Simulation summary

MgNiO2 (space group I41/amd), +2% biaxial strain in the (001) plane by MACE-MPA-0 (machine-learned potential) (remark: not the ground state) => energy relative to the unstrained cell 6.351 meV/atom, mean in-plane stress, positive in tension 5.150 GPa